- tetragonal BaEuTe₄ (space group P4/nbm): DFT (PBE) magnetic moment 0.00 μB per atom
- VO (space group R-3m): PBE+U magnetic moment 0.00 μB per atom